Computed values

| formula | case | method | remark | quadrupole coupling C_Q of ¹⁷O [MHz] | field-gradient asymmetry η |
|---|---|---|---|---|---|
| a-InGaZnO4 | O atom (neighbours Ga at 1.91 Å (which has 4 O), Ga at 1.94 Å (4 O), In at 2.20 Å (5 O), Zn at 2.24 Å (4 O); 3.59 Å from the defect) at an O vacancy (charge 0; the missing O was bonded to 1 In, 1 Ga and 2 Zn; nearest metals Ga at 1.7 Å, Zn at 1.8 Å, Zn at 2.3 Å, In at 2.4 Å and Zn at 3.2 Å) | HSE06 on r2SCAN geometries | such values missed their lab check; a learned potential made the glass | 3.27 | 0.83 |